{"formula": "BiCu2O4", "sg": "I41/a", "case": "(110) surface", "xc": "RPBE", "oxygen adsorption energy calculated with the RPBE functional [eV]": 2.22}
{"formula": "Sn16Cu19", "sg": "P1", "xc": "RPBE", "remark": "+0.55 eV and +0.96 eV on other faces", "oxygen adsorption energy calculated with the RPBE functional [eV]": 0.64}
{"formula": "(0001)-oriented 1T-PdS2 surface", "sg": "P-3m1", "xc": "RPBE", "oxygen adsorption energy calculated with the RPBE functional [eV]": 1.592, "OOH adsorption energy (RPBE) [eV]": 4.99, "E_ads(O) − E_ads(OOH) (RPBE) [eV]": -3.40}
{"formula": "(0001)-oriented Sn3Bi2Te6 surface", "sg": "R-3m", "xc": "RPBE", "oxygen adsorption energy calculated with the RPBE functional [eV]": 1.99, "sulfur adsorption energy calculated with the RPBE functional [eV]": 1.05, "RPBE adsorption energy of O relative to that of S [eV]": 0.94}
{"formula": "Pt3Si", "sg": "C2/m", "case": "(110) surface", "xc": "RPBE", "oxygen adsorption energy calculated with the RPBE functional [eV]": 0.95, "carbon adsorption energy calculated with the RPBE functional [eV]": 2.89, "RPBE adsorption energy of C relative to that of O [eV]": 1.94}
{"formula": "Hf3ZrC4", "sg": "Pm-3m", "case": "(100) surface, slab: large", "xc": "RPBE", "oxygen adsorption energy calculated with the RPBE functional [eV]": 0.05}
{"formula": "(0001)-oriented Nb3CrS6 surface", "sg": "P6322", "xc": "RPBE", "oxygen adsorption energy calculated with the RPBE functional [eV]": -0.44, "CO adsorption energy (RPBE) [eV]": -1.26, "E_ads(O) − E_ads(CO) (RPBE) [eV]": 0.83}
{"formula": "(131)-oriented Ga3Fe2Mn surface", "sg": "Cmmm", "xc": "RPBE", "oxygen adsorption energy calculated with the RPBE functional [eV]": -0.05}
{"formula": "chalcopyrite AgGaSe2", "sg": "I-42d", "case": "(110) surface", "xc": "RPBE", "remark": "relaxed again to a volume 8% larger than its try's", "oxygen adsorption energy calculated with the RPBE functional [eV]": 1.85, "CO adsorption energy (RPBE) [eV]": -0.07, "E_ads(O) − E_ads(CO) (RPBE) [eV]": 1.93}
{"formula": "Mg3In", "sg": "P63/mmc", "case": "(0001) surface", "xc": "RPBE", "oxygen adsorption energy calculated with the RPBE functional [eV]": -1.70}
{"formula": "(001)-oriented Ta3TiB4 surface", "sg": "Pmm2", "xc": "RPBE", "oxygen adsorption energy calculated with the RPBE functional [eV]": -2.03}
{"formula": "(110)-oriented Co3Fe13 surface", "sg": "P4/mmm", "xc": "RPBE", "oxygen adsorption energy calculated with the RPBE functional [eV]": -0.642}
{"formula": "(013)-oriented Co2Ge surface", "sg": "Pnma", "case": "slab: large", "xc": "RPBE", "oxygen adsorption energy calculated with the RPBE functional [eV]": 0.208}
{"formula": "(100)-oriented Ga2Co5Mn surface", "sg": "I4/mmm", "xc": "RPBE", "oxygen adsorption energy calculated with the RPBE functional [eV]": -0.28}
{"formula": "Th4Ge3Sb", "sg": "Cmmm", "xc": "RPBE", "oxygen adsorption energy calculated with the RPBE functional [eV]": -1.266}
{"formula": "(111)-oriented Pd surface", "xc": "RPBE", "oxygen adsorption energy calculated with the RPBE functional [eV]": 1.359, "OOH adsorption energy (RPBE) [eV]": 4.08, "E_ads(O) − E_ads(OOH) (RPBE) [eV]": -2.72}
{"formula": "(001)-oriented Pt3Ge2 surface", "sg": "Cmcm", "case": "slab: large", "xc": "RPBE", "oxygen adsorption energy calculated with the RPBE functional [eV]": 1.10, "CO adsorption energy (RPBE) [eV]": -1.70, "E_ads(O) − E_ads(CO) (RPBE) [eV]": 2.80}
{"formula": "(10-12)-oriented AgSrAs surface", "sg": "P63/mmc", "xc": "RPBE", "oxygen adsorption energy calculated with the RPBE functional [eV]": 0.169, "OOH adsorption energy (RPBE) [eV]": 2.28, "E_ads(O) − E_ads(OOH) (RPBE) [eV]": -2.12}
{"formula": "Tb2Pd5Ge2", "sg": "C2/m", "case": "slab: large", "xc": "RPBE", "remark": "−1.71 eV on another face", "oxygen adsorption energy calculated with the RPBE functional [eV]": -1.15}
{"formula": "Zr5BN4", "sg": "I4/m", "xc": "RPBE", "oxygen adsorption energy calculated with the RPBE functional [eV]": -1.324}
{"formula": "NbSi", "sg": "Cmcm", "case": "(111) surface", "xc": "RPBE", "oxygen adsorption energy calculated with the RPBE functional [eV]": -0.644}
{"formula": "(101)-oriented MnP-type FeAs surface", "xc": "RPBE", "oxygen adsorption energy calculated with the RPBE functional [eV]": 0.418}
{"formula": "(111)-oriented tau-Al3Co20B6 surface", "xc": "RPBE", "oxygen adsorption energy calculated with the RPBE functional [eV]": -0.684}
{"formula": "(010)-oriented CoMoTi4 surface", "sg": "Cmmm", "xc": "RPBE", "oxygen adsorption energy calculated with the RPBE functional [eV]": -2.65, "CO adsorption energy (RPBE) [eV]": -3.16, "E_ads(O) − E_ads(CO) (RPBE) [eV]": 0.51}
{"formula": "(110)-oriented Ga3Co4Ge surface", "sg": "Im-3m", "case": "slab: large", "xc": "RPBE", "oxygen adsorption energy calculated with the RPBE functional [eV]": 0.368}
{"formula": "(100)-oriented Pd3Te4 surface", "sg": "C2/m", "xc": "RPBE", "oxygen adsorption energy calculated with the RPBE functional [eV]": 1.945, "OOH adsorption energy (RPBE) [eV]": 4.22, "E_ads(O) − E_ads(OOH) (RPBE) [eV]": -2.28}
{"formula": "(013)-oriented Ni2Fe surface", "sg": "Immm", "case": "slab: large", "xc": "RPBE", "oxygen adsorption energy calculated with the RPBE functional [eV]": -0.088}
{"formula": "cubic Laves phase Ni2La", "xc": "RPBE", "remark": "−2.53 eV on another face", "oxygen adsorption energy calculated with the RPBE functional [eV]": -1.88}
{"formula": "(100)-oriented PdBiS surface", "sg": "P213", "xc": "RPBE", "oxygen adsorption energy calculated with the RPBE functional [eV]": 1.83, "OOH adsorption energy (RPBE) [eV]": 3.96, "E_ads(O) − E_ads(OOH) (RPBE) [eV]": -2.13}
{"formula": "Sn2Au5", "sg": "C2/c", "xc": "RPBE", "remark": "+1.29 eV and +0.93 eV on other faces", "oxygen adsorption energy calculated with the RPBE functional [eV]": 1.14}
{"formula": "(0001)-oriented Y4As3 surface", "sg": "R-3m", "xc": "RPBE", "oxygen adsorption energy calculated with the RPBE functional [eV]": -3.584}
{"formula": "(110)-oriented CoFe12Ge3 surface", "sg": "Pm-3m", "xc": "RPBE", "oxygen adsorption energy calculated with the RPBE functional [eV]": -0.672}